Benchmark for ZnI2 (P-3m1)

Lattice constant a
- calculated, HSE06+D3: 4.051 Å
- calculated, rev-vdW-DF2: 4.054 Å
- experiment: 4.25 Å (CdI2 type)

Lattice constant c
- calculated, rev-vdW-DF2: 6.744 Å
- calculated, HSE06+D3: 6.966 Å
- experiment: 6.54 Å (CdI2 type)

Cohesive energy
- calculated, r²SCAN+rVV10: 2.1 eV/atom
- experiment: 132 kcal/mol, or 1.908 eV per atom (CdI2 type)

Formation energy
- calculated, PET-MAD-S 1.6+D3(BJ) (machine-learned potential): -0.826 eV/atom
- calculated, rVV10: -0.812 eV/atom
- calculated, BEEF-vdW: -0.681 eV/atom
- calculated, r²SCAN+D3(BJ): -0.814 eV/atom
- calculated, r²SCAN+rVV10: -0.845 eV/atom
- calculated, DFT (LDA): -0.8 eV/atom
- experiment: -208 kJ/mol, or -0.719 eV/atom (formation enthalpy, CdI2 type)

Density
- calculated, r²SCAN+rVV10: 5.55 g/cm³
- calculated, HSE06+D3: 5.355 g/cm³
- calculated, rev-vdW-DF2: 5.523 g/cm³
- experiment: 4.7 g/cm³ (CdI2 type)